First-principles data

1. amorphous InGaZnO4 with a low mass density of 4.75 g cm⁻³, O atom (bonded to 1 In and 2 Ga; to 1 In, 2 Ga and 1 Zn without the defect; 2.70 Å from the defect) at interstitial H (charge +1; as a hydroxyl; nearest metals Ga at 2.3 Å, Ga at 2.6 Å, In at 2.7 Å, Ga at 2.9 Å and Ga at 3.1 Å): r2SCAN meta-GGA (remark: such values missed their lab check; a learned potential made the glass; includes a lasting rearrangement of the glass) ¹⁷O QCC (C_Q) 4.68 MHz, ηQ 0.61